Calculations on the Al vacancy on Al-terminated D023 Al3Zr(001) (unreconstructed surface, lowest-energy termination) with DFT (PBEsol) (remark: not checked against measurements; this ideal face wouldn't be stable in equilibrium) yield a ΔEf^eff vs. stoichiometric bulk at 300 °C of 0.43 eV.